First-principles data

1. interstitial O in amorphous In-Ga-Zn oxide (In:Ga:Zn = 2:1:3), at a site where it rests at charge 0 as a peroxide ion, with O bonded to In at 2.15 Å, In at 2.27 Å, and O bonded to Zn at 1.93 Å, Zn at 2.07 Å: DD-PBE0 (remark: a learned potential made the glass; not checked against measurements, and a related check on crystals missed; a single hole may be bound too weakly; one site in one model) transition level below conduction band (0/-1) 0.44 eV, transition level below conduction band (-1/-2) 1.30 eV, transition level above valence band (0/-1) 2.37 eV, transition level above valence band (-1/-2) 1.51 eV
2. surface reaction MoO2I2(ads) + BH2(ads) → MoO2I(ads) + BH2I(ads) on Mo(321): harmonic transition-state theory on optB88-vdW//rev-vdW-DF2 (remark: the same calculation in rev-vdW-DF2 missed its lab check on barriers; only an estimate, as no saddle converged) log10 of the forward rate constant in s⁻¹ (200 °C, per site at unit coverages) -3.9, log10 of the forward rate constant in s⁻¹ (300 °C, per site at unit coverages) -1.1, log10 of the forward rate constant in s⁻¹ (400 °C, per site at unit coverages) 0.8, log10 of the backward rate constant in s⁻¹ (300 °C, per site at unit coverages) 9.1
3. InGaZnO4 in P2/m, Mg on Zn's site next to interstitial H, Ga and Zn ordered in rows, charge +1, C1 symmetry: PBEsol at r2SCAN's lattice bond length H-O (at the defect) 0.991 Å, distance H···O (to the nearest acceptor that the defect's H faces) 1.935 Å
4. initially bare β-Si3N4(10-10), after replacing 2 N by 3 O at 0.8 places per nm², 1.32 nm² cell: rev-vdW-DF2//r2SCAN+rVV10 (remark: a rebuilt layer, which a real surface needn't reach) shift of the vacuum level from the unmodified surface (against the potential deep in the slab) -0.41 eV
5. Si–C bond cleavage by aqueous NH2O⁻ in the low-k organosilicate cluster model Si(OH)3-CH3, 3 further explicit waters, etchant at 1 mol/L, associative path: PBE0-D3(BJ)/SMD//B3LYP-D4 (remark: this method missed its lab check) Gibbs energy of the reactant complex relative to the separated reactants (25 °C) -15.2 kJ/mol, Gibbs energy of the first transition state relative to the separated reactants (Si-O forms, 25 °C) 31.4 kJ/mol, Gibbs energy of the intermediate relative to the separated reactants (adduct, 25 °C) 26.1 kJ/mol, Gibbs energy of the second transition state relative to the separated reactants (Si-C breaks and H transfer, 25 °C) 129.0 kJ/mol, Gibbs energy of the product complex relative to the separated reactants (25 °C) -85.0 kJ/mol
6. intermetallic RuAl in Pm-3m, no. 221, O_i center: GGA-PBEsol (remark: not checked against measurements) formation energy relative to that of O's most stable site (extreme Ru-rich limit, where a native defect costs no energy) 0.00 eV, formation energy relative to that of O's most stable site (extreme Al-rich limit, where a native defect costs no energy) 0.00 eV, formation energy relative to that of O's most stable site (chemical potentials midway between their two extremes) 0.00 eV
7. gas-phase reaction ScCp2(NiPr2) → ScCp2 + NiPr2: a collision-limit estimate on PBE0-D3(BJ) (remark: not checked against measurements) log10 of an upper bound on the high-pressure rate constant in s⁻¹ (200 °C) -9.9, log10 of an upper bound on the high-pressure rate constant in s⁻¹ (300 °C) -4.5, log10 of an upper bound on the high-pressure rate constant in s⁻¹ (400 °C) -0.7
8. low-quartz SiO2 (0001) surface capped with F at 9.7 atoms per nm², etch step (*O)2SiF2 + CH3F(g) → (*O)SiF3 + *OCH3 (CH3F breaking the Si-O back bond), 1.44 nm² cell: rev-vdW-DF2//r2SCAN+rVV10 (remark: r2SCAN+rVV10 missed its lab check on barriers) activation barrier (from the adsorbed state) 2.64 eV, transition-state energy (relative to the separated reactants) 2.46 eV, reverse barrier 1.95 eV, overall barrier (largest rise from any state to a later one) 2.64 eV
9. H-transfer step from adsorbed CH3NH2 to the Rh(111) surface, CH3NH2* → CH2NH2* + H*: rev-vdW-DF2 C-H distance in the transition state (breaking bond) 1.48 Å, magnitude of the transition state's imaginary frequency (rigid slab) 938 cm-1, net Bader charge on the adsorbate in the transition state 0.14 e, zero-point correction to the forward barrier -0.17 eV
10. Cl-terminated Si0.5Ge0.5(100)-(2×1) with one Cl per dimer atom, etch step (*Ge)SiCl3 → *GeCl + SiCl2(g) (SiCl2 leaving; once the site has reacted with 2 HCl), at the Si that starts bonded to Cl at 2.03, Cl at 2.03, Cl at 2.04 and Ge at 2.43 Å, whose 2.03 Å bond breaks, whose 2.43 Å bond breaks, 1.22 nm² cell: RPBE//r2SCAN+rVV10 (remark: r2SCAN+rVV10 missed its lab check on barriers; includes the strain of a crowded layer; may include the relief of strain in an etched pit; one random arrangement of the alloy) reverse barrier (from the adsorbed products) 0.71 eV
11. fluorosilicate glass (SiOF) with 7% F (modelled as Si36F8O68), one Ar atom, at one cell's bottleneck, in a ring of 11 Si and 11 O atoms, centred 2.1 Å from the nearest atom of the undisturbed glass, closest contact Ar to O 2.78 Å: PBE0-D3(BJ) on r2SCAN+rVV10 geometries (remark: not checked against measurements; the glass is a bond-switching model) barrier to permeation (highest point of the easiest path through the glass, relative to the free gas) 0.76 eV, barrier to diffusion (highest point of the easiest path through the glass, relative to the lowest site) 0.97 eV
12. tetragonal (P42/nmc) HfO2 doped with P on 12.5% of the cation sites and charge-compensating vacancies on 3.12% of the cation sites, stress-free, one quasi-random Hf27P4O64 cell: r2SCAN+rVV10 (remark: the tetragonal cell is distorted, and is tetragonal only on average) mean Born effective charge of P 4.13 e, mean Born effective charge of Hf 5.15 e, mean Born effective charge of O -2.43 e
13. reaction Ru(tmm)(CO)2* → Ru(CO)2* + tmm* on Ru(0001) precovered with 9.8 O per nm², 1.02 nm² cell, tmm: trimethylenemethane: RPBE//rev-vdW-DF2 (remark: the layer rearranges into a higher form than its reference, and a lower one may exist; the barrier may be too low, as DFT didn't follow the whole path; DFT didn't follow the whole path) activation barrier from the adsorbed reactant 4.05 eV, reverse activation barrier from the separately adsorbed products 4.34 eV, energy of the transition state less that on the clean surface, both relative to the gas 4.90 eV
14. aluminum nitride (AlN) in P63mc, no. 186, ordered alloy with Cd substituting for 1 of 8 Al atoms, wurtzite structure, neutral Al7CdN8 cell of symmetry P3m1, in tension along [0001], other stresses relaxed: r²SCAN magnetic moment (per 16-atom cell, at 12.5% tensile strain) 1 μB, magnetic moment (per 16-atom cell, at 13.8% tensile strain) 1 μB
15. amorphous InGaZnO_x (In/Ga/Zn molar ratio 1/2/1), O atom (bonded to 1 In, 2 Ga and 1 Zn; 3.74 Å from the defect) at interstitial H (charge +1; as a hydroxyl; nearest metals Zn at 2.5 Å, Zn at 2.5 Å, Zn at 2.5 Å, Ga at 3.2 Å and Ga at 3.2 Å): HSE06 on r2SCAN geometries (remark: such values missed their lab check; a learned potential made the glass) quadrupole coupling C_Q of ¹⁷O 1.22 MHz
16. NbN in P-6m2, dissolved Si, rich limits set by the pure elements or spontaneous vacancies, ignoring other compounds: RPBE on r2SCAN geometries (remark: not checked against measurements) equilibrium activation energy of diffusion as an interstitial, from its most stable site (Nb-rich) 6.73 eV, equilibrium activation energy of diffusion as an interstitial, from its most stable site (N-rich) 7.71 eV
17. a Si vacancy near the interface of HfO2/SiO2 on Si0.75Ge0.25(001) strained to Si, 1.7 Å into the Si0.75Ge0.25 from interface 1, the upper (001) face of Si0.75Ge0.25 against SiO2, at a site bonded to 1 Ge + 3 Si: HSE (remark: one site in one model; a metastable level; a nearby site is lower; a lower state of another sort isn't counted; includes a wider rearrangement of the stack; this method missed its lab check) vertical level above valence band of Si0.75Ge0.25 (charge 0 to -1) 0.58 eV, relaxation energy after the vertical transition (charge 0 to -1) 0.18 eV, vertical level above valence band of Si0.75Ge0.25 (charge -1 to 0) 0.21 eV, relaxation energy after the vertical transition (charge -1 to 0) 0.19 eV, mass-weighted displacement ΔQ between the charge states (0/-1) 2.6 amu^½ Å
18. Si2Cl6 adsorbed on Si(111)-(1×1)-H with monolayer H termination of the top Si atoms, coverage 0.87 per nm², intact: r2SCAN+rVV10 net Bader charge on the adsorbate -0.01 e, vacuum level shift on adsorption -0.04 eV
19. Cu in Fm-3m, no. 225, Al solute–vacancy exchange jump into a neighboring Cu site, 2.53 Å jump with fractional vector 0, 0.5, 0.5: RPBE + a wind-force scattering model (remark: the same calculation in r2SCAN missed its lab check) electron-wind coefficient K, the wind's effective charge times the resistivity (negative if pushed along the electron flow) (current along the jump) -125 μΩ cm
20. RhAl in Pm-3m, free-standing 0.45 nm thick (100) film, 3 atomic layers, both faces Al-terminated: r²SCAN (remark: the relaxation wasn't fully converged; magnetic here, unlike the bulk, perhaps spuriously) relaxed interlayer spacing (layers 1 and 2 from the top) 1.462 Å, relaxed interlayer spacing (layers 2 and 3 from the top) 1.462 Å
21. Mg-Ti co-doped wurtzite AlN with 8.33% Mg and 8.33% Ti on the cation sites, (0001) film at +1% biaxial strain, one quasi-random Al40Mg4Ti4N48 cell: r2SCAN+rVV10 (remark: not checked against measurements) lattice constant a 3.178 Å, lattice constant c 4.941 Å
22. strontium cadmium germanide (SrCdGe) in Pnma, no. 62, axes b < a < c: r²SCAN lattice constant a 7.848 Å, lattice constant b 4.647 Å, lattice constant c 8.430 Å
23. MoNI3 bound to the (001) face of β-Mo2N terminated by both molybdenum and nitrogen: r2SCAN+rVV10//rev-vdW-DF2 (remark: the same calculation in rev-vdW-DF2 missed its lab check; the program warned about an electronic state; some starts fell apart, so it may be short-lived) formation energy (against Mo(s), HI(g), NH3(g) and H2(g)) -6.29 eV
24. the gas-phase dissociative electron attachment e⁻ + Al(acac) → Al⁻ + acac, acac: acetylacetonato: r2SCAN-D4//ωB97X-D3(BJ) (remark: not checked against measurements) thermochemical threshold energy at 0 K 4.49 eV
25. F-doped asymmetric Σ75 (3 -4 0)/(2 -11 10) grain boundary (52.2°) in CsCl-type NiAl, lowest arrangement found, 3.25 solute atoms per nm²: LAK + Landauer transport (remark: the same calculation in r2SCAN missed its lab check on pure metals' clean boundaries; the solute changed the boundary's structure; a lower structure may exist; may not be converged) specific resistance added to the clean boundary's 0.235 fΩ m², specific resistance 1.01 fΩ m², mean electron reflection probability (incident from the (3 -4 0) grain) 50.8 %, mean electron reflection probability (incident from the (2 -11 10) grain) 51.3 %, Landauer conductance per area 0.5039 ×10¹⁵ S/m²
26. gas-phase reaction SiEt4 + HF → SiEt3F + C2H6: CCSD(T)//PBE0-D3(BJ) reaction enthalpy at 298 K -150.5 kJ/mol
27. SiH2Cl(a) → SiHCl(a) + H(a) on the Si-terminated (110) face of Mo5Si3: optB88-vdW//rev-vdW-DF2 (remark: the same calculation in rev-vdW-DF2 missed its lab check) activation barrier from the adsorbed reactant 0.76 eV
28. V_O–2H complex near the interface of a-Al2O3 on a-InGaZn4O7, 0.2 Å into the amorphous InGaZn4O7 from interface 2: TASK (remark: one site in one model; the passivant doesn't stay bonded at the defect; includes a wider rearrangement of the stack; the same calculation in HSE06 missed its lab check) transition level above valence band of amorphous InGaZn4O7 (+4/+2) 1.17 eV
29. amorphous SiBCN containing 8 atomic percent hydrogen (modeled as Si28B24N54C8H10), reaction Si-C + H2O → Si-OH + H-C of one molecule with one Si-C bond, at one 2.01 Å bond picked as typical, with the attacked Si bonded to 2 N and 2 C, and the leaving C to 4 Si at angles of 91°, 115° and 117° to the bond, at the transition state: r2SCAN+rVV10 (remark: the glass is a bond-switching model) distance from the attacked Si to the leaving C 2.54 Å, distance from the attacked Si to the molecule's O 1.73 Å, distance from the molecule's O to the transferred H 0.97 Å, distance from the leaving C to the transferred H 1.74 Å
30. solid In(acac)(Me)2, molecular crystal, space group P-1, 2 formula units per primitive cell: rev-vdW-DF2 (remark: this method missed its lab check on differences between like compounds) change in zero-point energy on sublimation -4.7 kJ/mol
31. α-Al2O3, Cr_i center: r²SCAN (remark: a lower state may be missing; the guest may have taken a host atom's site) unpaired electrons (charge +4) 2, unpaired electrons (charge +3) 3, local moment on the Cr atom (charge +4, in its PAW sphere) 1.87 μB, local moment on the Cr atom (charge +3, in its PAW sphere) 2.62 μB
32. protonolysis reaction SiHCl3(g) + HCOOH(g) → SiCl3OCHO(g) + H2(g): ωB97X-D3(BJ) Si-O distance (new bond in the first product) 1.66 Å, Si-O Mayer bond order (new bond in the first product) 1.15, Hirshfeld charge on the Si in the first product 0.41 e, H-H distance (new bond in the second product) 0.76 Å, H-H Mayer bond order (new bond in the second product) 1.00